Simulation summary

* HI* + O* → OH* + I* on NiAl (100), Al-terminated surface: RPBE//rev-vdW-DF2 (remark: probably too high; no saddle, as the path falls straight to the products; the top lies below the separated reactants or products) activation energy along the proposed path, from separately adsorbed reactants -0.08 eV